First-principles data

Formula	System	Theory	Remark	Result
orthorhombic Pca2₁ ZrO$_{2}$	(011) thin film, +2% biaxial misfit strain, collective polarization reversal with the roles of the polar and spacer layers interchanged	r2SCAN+rVV10	-	mean anion displacement relative to the cations 0.533 Å; effective charge per anion over the polarisation reversal path -1.94 e
amorphous oxide with a metal composition of In:Ga:Zn = 1:1:4	O atom (bonded to 1 In, 1 Ga and 2 Zn; 3.50 Å from the defect) at an O vacancy with one H 3.6 Å away (charge -1; as H on metal; the missing O was bonded to 2 In and 2 Zn; the metals nearest to the vacant site are In at 1.8 Å, In at 2.1 Å, Zn at 2.3 Å, Zn at 2.4 Å and In at 3.5 Å)	HSE06 on r2SCAN geometries	such values missed their lab check; a learned potential made the glass; it may ionize in a larger cell; metals trap two of the electrons, and in HSE06 such forms are almost never as stable as charge +1	¹⁷O quadrupole coupling constant (C_Q) 2.69 MHz